DFT results

With r2SCAN+rVV10, we obtain for defect chalcopyrite Ga₂HgTe₄ a net spin moment of 0.00 Bohr magnetons per atom.

Calculations on Cl₂I₂Sn [C2/c, #15] with r2SCAN+rVV10 yield a net spin moment of 0.00 Bohr magnetons per atom.